formula	space group	case	functional	remark	result
LiSrCaMg$_2$ScN$_4$	P2$_1$/m	-	DFT-r2SCAN	-	volume 13.8 Å³/atom
AgTcO3	R-3c	(02-21) surface	DFT-r2SCAN	-	surface energy 0.88 J/m2
Ni$_2$Cu$_2$Zn$_3$Ge	R$\bar{3}$m	(01$\bar{1}$8) surface	RPBE	relaxed again to a volume 9% larger than its try's	adsorption energy of H by RPBE -0.08 eV
TaIrPd$_4$Pb$_2$	I4/mmm	-	DFT-r2SCAN	-	volume 19.8 Å³/atom
Hf2TaMoC4	R-3m	-	DFT-r2SCAN	-	density 12.35 g/cm³; energy above competing phases 9 meV/atom; cohesive energy 7.88 eV/atom; states at Fermi level 0.17 per eV per atom
Zr3Sn	Cmcm	no spin	DFT-r2SCAN	-	formation energy -0.37 eV/atom
BaPdSe	Cmcm	-	DFT-r2SCAN	-	volume 27.9 Å³/atom
HfTi3O8	P2/c	-	r2SCAN+rVV10	-	net magnetic moment 0.00 μB/atom
TaIr$_4$Sb	I4/mmm	(001) surface	DFT-r2SCAN	-	work function 4.23 eV
GeNb4S8	P63/mmc	-	r2SCAN+rVV10	-	volume 19.9 Å³/atom
Os2IrP6	Pnnm	-	DFT-r2SCAN	-	volume 14.9 Å³/atom
Zn$_3$SnPN$_5$	P2$_1$	-	DFT-HSE06	-	calculated band gap 2.82 eV
vulcanite CuTe	-	-	r2SCAN+D4	-	bulk modulus 27 GPa
RbKLi$_2$O$_2$	P4/nmm	-	DFT-HSE06	-	calculated band gap 3.81 eV
ilmenite-type ZnSiO$_3$	-	zinc monovacancy	the study of a defect (r2SCAN, against HSE06's band edges, with one trapped carrier's self-interaction removed)	-	defect's formation energy in mid-gap, under the growth that favours it 0.73 eV
Li$_3$Al$_3$Sb$_2$Te$_2$Br$_2$	P$\bar{4}$m2	-	r2SCAN+rVV10	-	volume 27.8 Å³/atom
SnGe$_6$Si	R3m	start: HSE06	GW (G0W0 from HSE06)	-	calculated band gap 0.55 eV
Ni8GaAl	P63/mmc	-	DFT-r2SCAN	the magnetic order is undecided	net magnetic moment 0.34 μB/atom
Os$_2$B$_3$	P$\bar{6}$m2	interstitial hydrogen	DFT-r2SCAN	-	binding energy of one added H atom -1.51 eV; volume that one added H atom takes up 3.4 Å³; change of the cell's net moment with one H atom added 0.00 μB
Rb$_3$Ac$_2$AuS$_4$	P2$_1$/c	-	DFT-r2SCAN	-	formation energy -1.79 eV/atom
Ba$_2$La$_3$As$_2$S$_3$	I4/mmm	-	DFT-r2SCAN	-	net magnetic moment 0.00 μB/atom
Ca$_2$CoNi$_3$Si$_4$	P$\bar{4}$m2	(001) surface, slab: large	RPBE	-	adsorption energy of H by RPBE -0.23 eV; adsorption energy of N by RPBE -0.97 eV; adsorption energy of H less that of N by RPBE 0.73 eV
CaMg15Ge16AsN31	P1	-	DFT-HSE06	-	calculated band gap 3.39 eV
TiMo$_2$B$_2$	P4/mbm	(301) surface	DFT-r2SCAN	-	surface energy 3.37 J/m2